{"formula": "methylated amorphous SiO2 as a model for SiOCH, with 2.8 Si–CH3 nm⁻² and 1.4 OH nm⁻²", "case": "dimethylbis(methylcyclopentadienyl)hafnium adsorbed, 1.45 nm² supercell", "xc": "optB88-vdW//r2SCAN+rVV10", "remark": "not checked against measurements; one patch of a glass that a learned potential made; the slab may have a lower form", "E_ads of the molecule (negative = bound) [eV]": -1.02}
{"formula": "bare Ru(0001)", "case": "tetrakis(ethylmethylamido)hafnium adsorbed on a full inhibitor layer of (dimethylamino)trimethylsilane (bound by SiMe3(NMe2) → SiC5H14N* + ½ H2; 1.9 per nm²), less one molecule per cell,, 1.57 nm² cell", "xc": "optB88-vdW//r2SCAN+rVV10", "remark": "not checked against measurements; the inhibitors move aside, over an unknown barrier", "E_ads of the molecule (negative = bound) [eV]": -2.33}
{"formula": "amorphous Si3N4 with surface densities of 4.3 NH2 and 4.3 NH per nm²", "case": "tricarbonyl(trimethylenemethane)ruthenium adsorbed on a full inhibitor layer of butyltrihydroxysilane (bound by Si(nBu)(OH)3 + NH2* → SiC4H11O3* + NH3; 3.4 per nm²), less one molecule per cell,, 1.16 nm² supercell", "xc": "r2SCAN+rVV10", "remark": "not checked against measurements; one patch of a glass that a learned potential made; the reference layer relaxed to a lower form; the slab has a lower form", "E_ads of the molecule (negative = bound) [eV]": -0.73}
{"formula": "clean tungsten (110) surface", "case": "MoF6 adsorbed on a full inhibitor layer of pyridine (bound by pyridine → C5H4N* + ½ H2; 4.7 per nm²), less one molecule per cell,, 1.48 nm² supercell", "xc": "r2SCAN+rVV10", "remark": "not checked against measurements; it binds more strongly between the inhibitors; the adsorbed precursor is ionized, so this holds only at about one per cell", "E_ads of the molecule (negative = bound) [eV]": -2.35}